B3N2As in P3m1, at 8 GPa | r2SCAN | c-axis resistivity scaling figure of merit (ρ0λ) 44.00 10⁻¹⁶ Ω m²